DFT results

crystal & system & functional & remark & result \\
\hline
OH-terminated α-cristobalite SiO$_{2}$(101) (4.9 single silanols/nm²) & etch step (*NH)3SiF + HF(g) → (*NH)2SiF2 + *NH2 (HF breaking the Si-N back bond; NH in place of three of the site's O neighbours), simulation cell with a 1.63 nm² cross-section parallel to the surface & rev-vdW-DF2//r2SCAN+rVV10 & not checked against measurements & adsorption energy E$_{ads}$ prior to reaction, with negative values for exothermic adsorption -0.62 eV; reaction energy ΔE$_{r}$ from the isolated reactants to the product -0.39 eV; ΔE (separated reactants → product, best site) -0.62 eV \\
dimer-reconstructed Si(100)-(2×1) surface with each dimer atom capped by one Cl & etch step Cl(g) → Cl (on the site's own Si), with the surface's Ge-Si (the named bond) parted (the first reaction of Cl• near the Si-Ge back bond of (*Ge)(*Si)SiCl2; once the site has reacted with 1 Cl2; Ge in place of one of the site's Si neighbours), simulation cell with a 1.18 nm² cross-section parallel to the surface & HSE06-D3(BJ)//r2SCAN+rVV10 & not checked against measurements; includes the strain of a crowded layer; without the halogen atom's spin-orbit coupling & adsorption energy E$_{ads}$ prior to reaction, with negative values for exothermic adsorption -0.33 eV \\
otherwise H-covered 4H-SiC(0001) with bilayer steps & reaction Al(CH3)3(g) → Al(CH3)2* + CH3* (dissociative adsorption) at two neighbouring atoms of a step's edge (bare C and bare C), 2.62 nm² cell & rev-vdW-DF2//r2SCAN+rVV10 & not checked against measurements & E$_{ads}$ of the unreacted molecule (negative = bound) -0.46 eV; overall reaction energy, from the separated reactants to the product -3.30 eV \\
otherwise H-passivated Si(001)-2×1 surface & reaction B2H6(g) → BH3* + BH3(g) (dissociative adsorption) at the two atoms of one dimer (bare Ge and bare Ge), cell cross-section 2.36 nm² parallel to the surface & HSE06-D3(BJ)//r2SCAN+rVV10 & not checked against measurements & E$_{ads}$ of the unreacted molecule (negative = bound) -0.42 eV; E$_{rxn}$ (separated products vs. separated reactants) 0.53 eV \\
otherwise Cl-passivated Ge(001)-2×1 surface & reaction SiHCl3(g) → SiHCl2* + Cl* (dissociative adsorption) at the two atoms of one dimer (bare Ge and bare Ge), cell cross-section 2.56 nm² parallel to the surface & HSE06-D3(BJ)//r2SCAN+rVV10 & not checked against measurements & E$_{ads}$ of the unreacted molecule (negative = bound) -0.82 eV; overall reaction energy, from the separated reactants to the product -1.52 eV \\
hydroxylated m-HfO$_{2}$($\bar{1}$11) (2.3 terminal OH nm⁻², 2.3 bridging OH nm⁻²) & reaction O-H* + HfBr4 → O-HfBr3* + HBr (first ligand exchange), cell cross-section 1.31 nm² parallel to the surface & rev-vdW-DF2//r2SCAN+rVV10 & not checked against measurements & E$_{ads}$ of the unreacted molecule (negative = bound) -2.22 eV \\